Simulation summary

- orthorhombic HfO₂ (#29), Ti_Hf–Hᵢ pair, charge -2, spin 1/2, about C1 symmetry, nucleus: Hf with 7 O at 2.02 to 2.30 Å, 3.72 Å from the atom with the most spin: DD-PBE0 on HSE06 geometries (remark: hardly checked against measurements for such a metal; the electron may be partly the host's own; the isotropic part lacks core polarization) A_iso(¹⁷⁷Hf) 4.05 MHz, ¹⁷⁷Hf anisotropic hyperfine parameter b (A∥ = a + 2b) 0.17 MHz